| Compound | Space group | Case | Theory | Remark | Result |
|---|---|---|---|---|---|
| Sr2NdTaO6 | P21/c | Ta on Nd's site | r2SCAN with HSE06 band edges | - | unpaired electrons outside 4f shells (charge +2) 0.00; unpaired electrons outside 4f shells (charge +1) 1; unpaired electrons outside 4f shells (charge -1) 3 |
| wurtzite InP | #186 | carbon substitutional on phosphorus (CP), under the most favorable growth conditions for the defect | r2SCAN+rVV10 with HSE06 band edges | - | formation energy with Fermi level at valence band top (charge 0) 3.02 eV; formation energy with Fermi level at valence band top (charge -1) 3.08 eV |
| PdRb<sub>2</sub>F<sub>6</sub> | #225 | rubidium self-interstitial (Rb<sub>i</sub>) | r2SCAN with HSE06 band edges | further charges may be stable | emission width at 300 K (hole capture at charge 0) 0.72 eV |
| MgCu<sub>2</sub>SiS<sub>4</sub>(001) | #121 | terminated by half a layer of Cu over 2 S | DFT (r2SCAN) | - | tensile surface stress averaged over directions -0.1 N/m |
| SnTeS<sub>4</sub> | #10 | - | r2SCAN+rVV10 | - | formation energy -0.20 eV/atom |
| 4H-SiC | P63mc | Al on Si's site next to interstitial O | hybrid DFT (HSE06) | - | transition level above valence band (+1/0) 0.32 eV; transition level below conduction band (+1/0) 2.82 eV; transition level above valence band (0/-1) 1.43 eV; transition level below conduction band (0/-1) 1.71 eV; transition level above valence band (-1/-3) 2.93 eV; transition level below conduction band (-1/-3) 0.21 eV |
| SrAs<sub>2</sub>O<sub>6</sub> | #162 | silicon substitutional on arsenic (SiAs) | r2SCAN with HSE06 band edges | - | transition level above valence band (0/-1) 1.92 eV; transition level below conduction band (0/-1) 3.67 eV |
| Zn<sub>2</sub>TeSe | #8 | fluorine substitutional on selenium (FSe), on the 2a site, fractional coordinates 0.18, 0, 0.05 | r2SCAN+rVV10 with HSE06 band edges | - | transition level above valence band (+1/-1) 1.30 eV; transition level below conduction band (+1/-1) 0.80 eV |
| Hf3O3N2 | Cm | N on O's site, site 2a at 0.11 0 0.18 | hybrid DFT (HSE06) | further charges may be stable | transition level above valence band (0/-1) 0.50 eV; transition level below conduction band (0/-1) 4.04 eV |
| Ca<sub>2</sub>Sb<sub>2</sub>S<sub>5</sub> | #14 | antimony antisite on the calcium site (SbCa), Wyckoff 4e, fractional coordinates (0.11, 0.22, 0.31), defect formation energy minimized over allowed chemical potentials | r2SCAN+rVV10 with HSE06 band edges | - | formation energy with Fermi level in mid gap 0.77 eV |
| Bi<sub>2</sub>Sr<sub>6</sub>PN(10-1) | #14 | terminated by Sr over Sr and Sr | r2SCAN+rVV10 | - | surface energy 0.67 J/m2 |
| B<sub>2</sub>AsP | #115 | silicon substitutional on boron (SiB) | r2SCAN with HSE06 band edges | further charges may be stable | transition level above valence band (+1/0) 1.73 eV; transition level below conduction band (+1/0) 0.08 eV |